SrYMg4Pt2 in Amm2, +1% uniaxial strain along [100] by DFT-PBEsol -> volume per atom 22.6 Å³ per atom
Hf2 In1 V1 in P4/mmm, tetragonal by DFT-PBEsol -> volume per atom 19.2 Å³ per atom